DFT results

- trigonal LaLuO3 (No. 156), (0001) biaxial strain, ε∥ = +1.5%, ε⊥ = 0: MACE-MPA-0 (machine-learned potential) strain energy 6.321 meV per atom, average in-plane normal stress (+ tensile, − compressive) 4.500 GPa
- trigonal WCoGe (No. 151): DFT (LDA) volume 13.0 A^3/atom
- orthorhombic Sn4SSe3 (No. 74): SevenNet-l3i5 (machine-learned potential) E_f -0.42 eV per atom
- rhombohedral Ga5AlAs3Sb3 (No. 146): DFT (r2SCAN) density of states within about 0.4 eV of the Fermi energy 0.022 states/eV per atom
- SnS2 (Fd-3m): DFT (LDA) volume 22.9 A^3/atom
- tetragonal SrSnO3 (I4/mcm), -1.5% biaxial strain in the (100) plane: DFT (LDA) theoretical bandgap energy 1.72 eV; vs experimental value: unstrained SrSnO3 (Pnma): band gap = 4.0 eV (approximate value)
- monoclinic MoReC2S2 (No. 10): r2SCAN+rVV10 density of states within about 0.2 eV of the Fermi energy 0.353 states/eV per atom
- RuBC (P63mc): DFT-PBE (remark: doubtful) c lattice constant 7.906 Å
- trigonal B3ScAl2N6 (No. 157): DFT-PBEsol electron band mass 0.82 mₑ
- cubic Sn3Si5 (No. 215): DFT-PBE c44 50.93 GPa, Poisson's ratio νH in the Hill approximation 0.227, hardness (Vickers, empirical estimate) 6.275 GPa, vL (polycrystal) 5.427 km s⁻¹, polycrystalline shear wave velocity 3.226 km s⁻¹, Debye temperature ΘD from the average sound velocity 359.8 K
- cubic Laves phase CaAl2: DFT (r2SCAN) density of states within about 0.2 eV of the Fermi energy 0.404 states/eV per atom
- trigonal MgZnO2 (No. 156), (0001) biaxial strain, ε∥ = +3%, ε⊥ = 0: DFT-PBE (remark: without LO-TO splitting) highest Γ-point phonon frequency 481 cm-1
- rhombohedral AuMnC2O6 (No. 148), external pressure of 20 GPa: WC density of states within about 0.2 eV of the Fermi energy 0.304 states/eV per atom, near-EF spin polarization -99.85 %, largest atomic spin magnetic moment 1.495 Bohr magnetons
- Al3AsSb2 (Imm2): revPBE+D3(BJ) E_f -0.10 eV per atom
- rhombohedral Pb2HgGa2O6 (No. 166): MACE-MPA-0 (machine-learned potential) G_VRH 11.22 GPa, polycrystalline Young's modulus (Hill) 31.10 GPa, c11 99.44 GPa, c12 57.76 GPa, c13 9.37 GPa, c33 75.78 GPa
- orthorhombic ZrTiSn2 (No. 31), (010)-plane biaxial strain: -2.25%: DFT (LDA) strain energy 7.737 meV per atom, average in-plane normal stress (+ tensile, − compressive) -2.583 GPa